| compound | space group | method | surface energy σ [J m⁻²] |
|---|---|---|---|
| ordered Hf0.5Zr0.5Al3 (112) | P4/mmm, No. 123 | DFT-PBEsol | 1.68 |
| Bi3S4Cl (0001) | R3m, No. 160 | DFT-r2SCAN | 0.03 |